compound & space group & functional & ΔE$_f$ [eV atom⁻¹] & experiment \\
\hline
YIn$_7$Sb$_{24}$S$_{48}$ & Cm & HSE06+D3 & -0.34 & - \\
Ag$_5$Al$_4$ & P$\bar{1}$ & r2SCAN & -0.03 & - \\
rock salt zinc sulphide & - & r2SCAN & -0.67 & ZnS (phase not stated): formation enthalpy = -206 kJ/mol (298 K) \\
Hf$_4$Mn$_2$In$_5$ & Pbam & r2SCAN & -0.15 & - \\
Mo$_4$Ni$_2$C & Fd$\bar{3}$m & r2SCAN & -0.10 & - \\
aragonite (calcium carbonate) & - & r²SCAN+rVV10 & -2.48 & formation enthalpy = -1207.1 kJ/mol (aragonite) \\
Lu$_3$Ir & Pnma & r²SCAN+rVV10 & -0.65 & - \\
V8N & P42/mnm & r²SCAN+rVV10 & -0.40 & - \\
NpRh$_3$ & Pm$\bar{3}$m & r2SCAN & -0.56 & - \\
TaVNi & Amm2 & r2SCAN & -0.22 & - \\
Ra$_3$Y$_4$O$_9$ & R$\bar{3}$ & r²SCAN+rVV10 & -3.47 & - \\
Zr$_7$Pt$_{10}$ & Cmce & r2SCAN & -1.19 & - \\